Relaxed structures from a DFT study of Fe on Al's site at the As core of the 90° Shockley partial in AlAs (F-43m)

They can include metastable forms and reference structures, such as a clean host or a free molecule. Learned potentials proposed many of the starting structures, and made any amorphous part.

The defect in the dipole's cell (Al287As288Fe, charge -3, net moment 4 μB), relaxed in r2SCAN:
576
Lattice="19.6482 -19.728 0.0167 22.0094 19.728 -0.0284 0 0 16.0645" pbc="T T T"
As 20.443 -16.854 0.028
Al 22.737 -16.024 0.023
As 15.681 -13.559 0.018
As 22.638 -13.562 0.012
Al 18.004 -12.738 0.017
As 10.992 -10.262 0.022
As 17.976 -10.272 0.011
Al 20.299 -9.452 0.006
As 20.334 -6.992 0.005
Al 29.541 -6.204 0.004
Al 8.608 -6.127 0.019
Al 15.713 -6.148 0.001
As 8.515 -3.67 0.023
Al 3.815 -2.87 0.022
Al 18.207 -2.868 0
As 18.574 -0.426 -0.006
Al 7.932 0.4 0.044
As 35.481 2.83 0.021
As 21.205 2.876 -0.008
Al 30.63 3.634 0.044
Al 37.798 3.702 0.003
Al 16.695 3.761 -0.007
As 30.666 6.126 0.014
As 16.757 6.205 -0.005
As 23.643 6.168 -0.006
Al 19.056 7.007 -0.006
Al 25.979 6.981 -0.004
Al 32.995 6.971 0
As 19.064 9.46 -0.002
As 26 9.45 -0.003
Al 14.458 10.223 0.009
Al 21.368 10.28 -0.005
Al 28.329 10.273 0.003
As 14.428 12.663 0.04
As 21.32 12.738 -0.003
As 28.297 12.742 -0.006
Al 16.715 13.496 -0.009
Al 23.628 13.561 -0.006
As 23.515 16.02 -0.007
Al 18.882 16.831 -0.009
As 3.462 -0.42 0.093
Al 1.132 0.417 0.05
Al 31.917 -3.019 0.16
Al 13.979 0.615 0.25
As 32.475 -0.613 0.642
Al 11.655 0.604 1.361
As 34.739 -0.609 1.786
As 12.256 -3.577 1.861
As 28.769 -0.471 1.851
Al 24.381 0.404 1.913
As 10.974 2.93 1.921
As 16.983 -16.846 2.033
Al 19.29 -16.019 2.034
As 19.175 -13.559 2.023
As 26.068 -13.528 1.992
Al 14.472 -12.77 2.026
Al 21.485 -12.738 2.018
As 14.473 -10.282 2.018
As 21.451 -10.279 2.012
As 28.336 -10.281 1.991
Al 16.808 -9.452 2.02
Al 30.652 -9.523 1.999
Al 9.828 -9.403 2.034
Al 23.759 -9.447 2.009
As 30.637 -7.097 1.999
As 16.851 -6.981 2.022
As 23.787 -6.994 2.004
As 9.84 -6.907 2.025
Al 19.189 -6.161 2.014
Al 26.1 -6.175 1.997
Al 12.189 -6.062 1.956
As 5.031 -3.676 2.038
As 19.323 -3.699 2.018
As 26.194 -3.724 1.981
Al 35.137 -3.037 2.013
Al 21.667 -2.86 1.998
Al 28.507 -2.911 1.995
Al 14.7 -2.816 1.988
As 22.011 -0.411 1.992
Al 17.547 0.411 2.034
Al 39.326 0.426 2.009
As 4.232 2.867 2.011
As 17.774 2.873 2.003
As 24.714 2.865 1.981
Al 34.179 3.566 2.015
Al 20.083 3.705 2.005
Al 27.1 3.657 1.957
Al 6.493 3.753 1.969
Al 13.241 3.794 1.968
As 27.147 6.142 2
As 34.148 6.076 2.003
As 13.3 6.228 1.999
As 20.182 6.169 2.006
Al 8.717 7.01 1.955
Al 15.608 6.992 2.006
Al 22.499 6.993 2.004
Al 29.492 6.956 2.026
As 15.611 9.433 2.017
As 29.516 9.448 2.012
As 22.522 9.458 2.007
Al 17.905 10.262 2.01
Al 24.842 10.283 2.008
As 17.858 12.714 2.016
As 24.808 12.749 2.007
Al 20.149 13.549 2.007
Al 27.13 13.586 2.008
As 20.032 16.005 2.005
Al 22.318 16.845 1.999
As 22.001 19.302 2.008
Al 32.93 -6.312 2.09
Al 7.356 -2.796 2.067
As 15.271 -0.422 2.064
Al 4.653 0.42 2.076
As 31.753 2.774 2.091
As 32.887 -3.888 2.193
As 7.032 -0.346 2.189
Al 31.013 0.387 2.319
As 11.796 -0.39 3.677
Al 11.2 -2.762 3.932
Al 27.733 0.366 3.867
As 20.444 -16.856 4.041
Al 22.743 -16.029 4.038
As 15.675 -13.572 4.03
As 22.63 -13.572 4.026
Al 17.999 -12.747 4.029
Al 24.928 -12.745 4.016
As 10.991 -10.279 4.035
As 17.977 -10.281 4.023
As 24.883 -10.296 4.014
Al 20.298 -9.458 4.019
Al 27.187 -9.494 4.004
Al 13.313 -9.406 4.018
As 27.179 -7.06 4.006
As 20.338 -6.997 4.015
As 13.334 -6.913 3.996
Al 29.497 -6.336 4.009
Al 22.656 -6.161 4.008
Al 15.694 -6.124 4.028
Al 8.682 -6.013 4.038
As 29.486 -3.928 3.982
As 15.799 -3.657 4.037
As 22.782 -3.705 4.002
As 8.714 -3.495 4.045
Al 3.787 -2.877 4.036
Al 18.184 -2.852 4.023
Al 25.108 -2.877 3.988
As 3.44 -0.424 4.033
As 25.4 -0.425 3.972
As 38.114 -0.423 3.951
Al 1.112 0.415 4.03
Al 14.093 0.391 4.038
Al 20.923 0.418 4.029
Al 35.721 0.399 3.952
As 28.223 2.816 4.005
As 14.33 2.864 3.963
As 21.222 2.874 4.008
As 35.448 2.852 4.008
As 7.569 3.009 4.002
Al 16.63 3.69 4.003
Al 23.566 3.693 3.993
Al 37.784 3.687 4.001
Al 9.87 3.781 3.951
As 16.725 6.15 4.014
As 9.861 6.224 3.957
As 23.659 6.165 4.006
Al 12.159 7.013 4.001
Al 19.029 6.98 4.013
Al 25.994 6.984 4.008
Al 32.99 6.95 4.018
As 12.149 9.445 4.006
As 19.048 9.44 4.02
As 26.026 9.464 4.011
Al 14.461 10.214 4.033
Al 21.354 10.27 4.015
Al 28.357 10.309 4.018
As 21.307 12.73 4.017
As 28.36 12.801 4.01
Al 16.704 13.518 4.031
Al 23.614 13.556 4.012
As 23.492 16.014 4.01
Al 18.857 16.85 4.003
As 36.254 -3.757 4.061
As 18.575 -0.41 4.082
Al 30.628 3.613 4.099
As 30.648 6.107 4.054
As 14.435 12.643 4.068
Al 31.703 -3.031 4.181
Al 8.053 0.61 4.279
As 31.207 -0.617 4.567
Al 10.373 0.602 5.387
As 28.9 -0.634 5.757
As 10.986 2.935 5.939
As 16.95 -16.855 6.044
Al 19.267 -16.034 6.044
As 19.162 -13.571 6.04
As 26.063 -13.531 6.038
Al 14.509 -12.73 6.04
Al 21.474 -12.75 6.035
As 14.491 -10.254 6.023
As 21.439 -10.289 6.03
As 28.334 -10.287 6.012
Al 23.746 -9.46 6.019
Al 30.646 -9.507 6.031
Al 9.829 -9.414 6.044
Al 16.823 -9.443 6.03
As 30.626 -7.08 6.039
As 16.866 -6.979 6.022
As 23.766 -7.008 6.019
As 9.839 -6.916 6.042
Al 19.202 -6.161 6.024
Al 26.078 -6.21 6.015
Al 12.186 -6.065 6.025
As 26.148 -3.762 6.006
As 5.008 -3.707 6.031
As 19.338 -3.703 6.018
As 12.247 -3.576 6.026
Al 28.471 -3.048 5.992
Al 21.682 -2.866 6.017
Al 7.32 -2.813 6.035
As 34.816 -0.458 6.013
As 22.043 -0.421 6.026
Al 24.38 0.417 6.016
Al 39.25 0.409 5.999
As 4.22 2.87 6.034
As 17.751 2.867 6.016
As 24.697 2.873 6.014
Al 6.491 3.75 6.034
Al 13.274 3.728 5.98
Al 20.073 3.692 6.011
Al 27.069 3.663 6.009
As 27.145 6.143 6.021
As 13.295 6.179 5.997
As 20.177 6.157 6.018
As 34.2 6.158 6.027
Al 8.717 7.002 5.976
Al 15.597 6.98 6.023
Al 22.496 6.981 6.013
As 15.605 9.426 6.042
As 22.519 9.446 6.018
As 29.513 9.449 6.031
Al 17.898 10.264 6.028
Al 24.839 10.268 6.017
As 17.852 12.718 6.041
As 24.799 12.733 6.015
Al 20.14 13.564 6.022
Al 27.118 13.564 6.013
As 20.018 16.024 6.019
Al 22.307 16.858 6.014
As 21.978 19.315 6.003
Al 32.92 -6.277 6.08
As 32.865 -3.853 6.138
Al 35.078 -2.916 6.058
Al 14.662 -2.795 6.064
As 6.754 -0.413 6.108
Al 4.48 0.409 6.072
Al 17.38 0.419 6.073
As 31.951 2.839 6.092
Al 34.272 3.684 6.053
Al 29.489 6.96 6.055
As 14.991 -0.348 6.187
Al 32.538 0.425 6.301
As 10.224 -0.408 7.685
Al 10.835 -2.789 7.94
Al 28.053 0.338 7.917
As 22.627 -13.571 8.043
Al 24.915 -12.713 8.032
As 17.975 -10.274 8.043
As 24.88 -10.271 8.031
Al 20.298 -9.452 8.04
Al 27.19 -9.481 8.021
Al 13.322 -9.434 8.037
As 13.365 -6.957 8.011
As 20.337 -6.99 8.037
As 27.184 -7.045 8.027
Al 29.488 -6.271 8.045
Al 22.659 -6.159 8.032
Al 15.715 -6.15 8.034
As 29.513 -3.855 8.037
As 15.85 -3.692 8.028
As 22.792 -3.699 8.029
Al 3.809 -2.868 8.048
Al 18.213 -2.869 8.032
Al 25.122 -2.856 8.019
As 18.585 -0.427 8.025
As 25.584 -0.424 7.964
As 38.186 -0.421 8.033
Al 20.912 0.417 8.016
As 28.274 2.812 7.992
As 7.633 2.875 8.015
As 21.207 2.873 8.023
As 14.41 3.014 8.014
Al 23.549 3.698 8.021
Al 37.776 3.69 8.037
Al 9.887 3.767 7.953
Al 16.695 3.761 8.027
As 9.857 6.208 7.981
As 16.757 6.203 8.032
As 23.645 6.163 8.026
Al 12.164 6.987 8.006
Al 19.055 7.009 8.027
Al 25.982 6.969 8.028
Al 32.993 6.953 8.044
As 12.154 9.423 8.014
As 26.003 9.441 8.028
As 19.063 9.461 8.032
Al 14.451 10.241 8.046
Al 21.366 10.284 8.025
Al 28.331 10.266 8.04
As 21.317 12.743 8.025
As 28.299 12.736 8.028
Al 16.686 13.549 8.042
Al 23.624 13.566 8.022
As 23.509 16.024 8.016
Al 18.842 16.854 8.029
As 20.432 -16.859 8.053
Al 22.728 -16.032 8.052
As 15.678 -13.565 8.052
Al 17.999 -12.741 8.05
As 10.99 -10.276 8.057
Al 8.609 -6.131 8.052
As 8.517 -3.673 8.055
As 36.224 -3.729 8.072
Al 31.767 -2.957 8.136
As 31.468 -0.591 8.127
As 3.443 -0.42 8.111
Al 35.806 0.347 8.133
Al 1.103 0.411 8.056
Al 7.934 0.4 8.074
As 35.464 2.828 8.053
Al 30.67 3.575 8.093
As 30.665 6.083 8.054
As 14.412 12.682 8.079
Al 13.978 0.616 8.283
Al 11.654 0.606 9.393
As 12.257 -3.579 9.893
As 26.068 -13.529 10.024
As 21.447 -10.282 10.046
As 28.339 -10.279 10.025
Al 23.754 -9.451 10.043
Al 30.656 -9.512 10.037
As 30.641 -7.087 10.038
As 23.778 -6.998 10.041
Al 19.193 -6.159 10.047
Al 26.089 -6.185 10.035
Al 12.189 -6.065 9.988
As 26.178 -3.733 10.033
Al 21.676 -2.86 10.036
Al 28.489 -2.924 10.037
Al 14.701 -2.818 10.018
As 28.828 -0.484 10.05
As 22.027 -0.412 10.023
Al 24.4 0.407 9.972
Al 39.327 0.417 10.025
As 4.229 2.867 10.039
As 10.974 2.932 9.954
As 17.775 2.871 10.035
As 24.712 2.864 10.02
Al 27.097 3.641 10.019
Al 20.083 3.703 10.036
Al 6.491 3.752 9.999
Al 13.24 3.796 10.001
As 27.153 6.127 10.028
As 34.157 6.071 10.045
As 13.3 6.231 10.032
As 20.183 6.166 10.034
Al 8.718 7.012 9.988
Al 15.606 6.999 10.039
Al 22.498 6.992 10.034
As 15.608 9.442 10.048
As 29.518 9.431 10.047
As 22.523 9.458 10.034
Al 17.902 10.272 10.038
Al 24.841 10.285 10.033
As 17.855 12.723 10.039
As 24.807 12.752 10.032
Al 20.145 13.557 10.033
Al 27.129 13.588 10.037
As 20.029 16.01 10.024
Al 22.314 16.847 10.022
As 22.005 19.302 10.026
As 16.976 -16.85 10.063
Al 19.281 -16.024 10.062
As 19.174 -13.562 10.055
Al 14.474 -12.769 10.062
Al 21.482 -12.741 10.05
As 14.476 -10.281 10.051
Al 9.828 -9.41 10.067
Al 16.81 -9.45 10.053
As 16.854 -6.979 10.055
As 9.839 -6.912 10.057
Al 32.912 -6.214 10.101
As 5.03 -3.674 10.064
As 19.33 -3.697 10.051
Al 7.355 -2.795 10.096
Al 35.101 -2.81 10.081
As 15.271 -0.423 10.093
As 34.586 -0.435 10.078
Al 4.647 0.42 10.095
Al 17.548 0.409 10.061
As 31.806 2.732 10.139
Al 34.21 3.555 10.072
Al 29.502 6.932 10.066
As 32.868 -3.778 10.16
As 7.028 -0.345 10.215
Al 31.25 0.289 10.322
As 11.796 -0.39 11.708
Al 35.904 0.374 11.912
Al 24.93 -12.743 12.048
As 24.886 -10.293 12.047
Al 27.19 -9.489 12.036
Al 13.312 -9.408 12.05
As 27.184 -7.056 12.041
As 13.334 -6.914 12.028
Al 29.499 -6.319 12.043
Al 22.658 -6.159 12.048
As 29.493 -3.913 12.028
As 22.782 -3.704 12.046
As 36.268 -3.74 12.05
Al 25.108 -2.877 12.043
Al 11.2 -2.761 11.962
As 25.388 -0.426 12.037
As 38.26 -0.419 12.044
Al 1.127 0.417 12.047
Al 27.712 0.376 11.994
As 14.33 2.863 11.994
As 21.221 2.874 12.04
As 7.568 3.011 12.033
Al 16.629 3.69 12.034
Al 23.564 3.693 12.037
Al 37.795 3.7 12.04
Al 9.87 3.784 11.984
As 9.863 6.228 11.99
As 16.725 6.15 12.042
As 23.657 6.166 12.035
Al 12.161 7.02 12.035
Al 19.03 6.978 12.041
Al 25.991 6.992 12.029
As 19.051 9.436 12.041
As 12.153 9.453 12.041
As 26.024 9.47 12.035
Al 21.355 10.269 12.042
Al 28.357 10.311 12.044
As 21.31 12.729 12.04
As 28.359 12.803 12.038
Al 16.706 13.542 12.048
Al 23.616 13.556 12.039
As 23.495 16.014 12.033
Al 18.88 16.854 12.036
As 20.443 -16.855 12.069
Al 22.742 -16.028 12.067
As 15.689 -13.561 12.064
As 22.632 -13.571 12.058
Al 18.008 -12.739 12.061
As 10.99 -10.282 12.069
As 17.982 -10.275 12.056
Al 20.302 -9.453 12.054
As 20.34 -6.994 12.051
Al 15.693 -6.125 12.06
Al 8.681 -6.012 12.068
As 15.798 -3.657 12.068
As 8.712 -3.493 12.074
Al 3.789 -2.876 12.063
Al 18.183 -2.852 12.053
As 3.45 -0.423 12.058
As 18.573 -0.41 12.109
Al 14.094 0.391 12.068
Al 20.92 0.419 12.057
As 28.221 2.821 12.056
As 35.491 2.84 12.062
Al 30.646 3.563 12.133
As 30.658 6.074 12.094
Al 32.991 6.944 12.05
Al 14.458 10.245 12.054
As 14.43 12.682 12.07
Al 31.721 -3.029 12.202
Al 8.049 0.611 12.308
As 31.258 -0.637 12.696
Al 10.37 0.602 13.417
As 28.974 -0.558 13.85
As 28.341 -10.277 14.045
Al 28.493 -2.961 14.013
As 34.908 -0.456 13.974
Al 39.37 0.427 14.038
As 10.985 2.935 13.97
As 17.75 2.867 14.047
As 24.701 2.877 14.05
Al 13.274 3.727 14.011
Al 20.073 3.692 14.044
As 13.296 6.178 14.028
As 20.177 6.158 14.048
As 27.136 6.175 14.043
Al 8.72 7.009 14.01
Al 15.596 6.984 14.049
Al 22.496 6.982 14.044
As 22.519 9.448 14.048
Al 17.904 10.254 14.049
Al 24.838 10.27 14.046
As 17.865 12.703 14.045
As 24.798 12.735 14.045
Al 27.118 13.567 14.042
As 20.043 16.01 14.045
Al 22.329 16.851 14.048
As 16.973 -16.848 14.083
Al 19.283 -16.024 14.08
As 19.173 -13.562 14.073
As 26.067 -13.527 14.071
Al 14.511 -12.73 14.068
Al 21.484 -12.742 14.068
As 14.49 -10.254 14.055
As 21.448 -10.282 14.063
Al 23.756 -9.45 14.053
Al 30.652 -9.494 14.066
Al 9.829 -9.407 14.073
Al 16.823 -9.442 14.062
As 30.644 -7.063 14.069
As 16.863 -6.979 14.055
As 23.782 -6.998 14.055
As 9.838 -6.911 14.072
Al 32.944 -6.274 14.107
Al 19.198 -6.161 14.057
Al 26.096 -6.19 14.05
Al 12.186 -6.063 14.056
As 5.006 -3.705 14.062
As 19.33 -3.704 14.052
As 26.18 -3.745 14.053
As 12.246 -3.574 14.057
Al 21.67 -2.864 14.054
Al 35.138 -2.919 14.056
Al 7.319 -2.812 14.066
Al 14.661 -2.794 14.095
As 6.753 -0.412 14.14
As 22.018 -0.419 14.06
Al 4.479 0.41 14.106
Al 17.378 0.419 14.103
Al 24.353 0.418 14.07
As 4.22 2.873 14.066
Al 27.072 3.7 14.051
Al 34.291 3.675 14.072
Al 6.492 3.753 14.067
As 34.201 6.153 14.061
Al 29.485 6.969 14.072
As 15.605 9.431 14.058
As 29.513 9.458 14.057
Al 20.153 13.552 14.051
As 22.06 19.314 14.052
As 32.916 -3.845 14.158
As 14.99 -0.348 14.217
As 31.964 2.81 14.166
Al 32.643 0.412 14.399
As 10.223 -0.407 15.716
Fe 27.921 0.42 15.851
As 13.364 -6.953 16.043
Al 25.098 -2.852 16.043
Al 10.835 -2.787 15.972
As 25.554 -0.442 15.996
Al 35.966 0.386 15.971
As 7.632 2.876 16.048
As 28.273 2.857 16.007
As 14.41 3.013 16.046
Al 9.887 3.765 15.984
As 9.857 6.207 16.012
Al 12.165 6.983 16.037
As 12.156 9.419 16.043
Al 24.926 -12.699 16.065
As 24.9 -10.251 16.063
Al 27.212 -9.45 16.052
Al 13.323 -9.428 16.067
As 27.23 -7.002 16.058
Al 22.655 -6.163 16.063
As 29.597 -3.751 16.057
As 36.275 -3.789 16.056
As 15.845 -3.691 16.061
As 22.778 -3.709 16.06
As 38.285 -0.433 16.051
Al 20.897 0.421 16.05
Al 23.549 3.701 16.052
